Task: estimate the PBE0 result for monoclinic Li<sub>47</sub>TcO<sub>23</sub>N (Pm, No. 6) (remark: the magnetic order is undecided).
Answer: maximum local moment m<sub>max</sub> 2.48 μ_B and magnetisation μ<sub>0M</sub> 0.10 T